First-principles data

crystal, space group, case, theory, result
Sb2 Se2 Te1, R3m, "Cl_Te defect, +3% (0001) epitaxial strain, dopant fraction 1/7", PBE+D3(BJ), lattice parameter a 4.230 angstrom; unit cell dimension c 27.85 angstrom; avg. dopant–NN distance (3 neighbors) 2.945 angstrom; volume change per atom -0.101 %
Hg2Zn3S5, Cm, "P substituting for S (site 2 of 5), 1 in 15", r²SCAN, lattice parameter a 6.790 angstrom; b lattice parameter 3.920 angstrom; unit cell dimension c 16.64 angstrom; avg. dopant–NN distance (4 neighbors) 2.322 angstrom; volume change per atom -0.144 %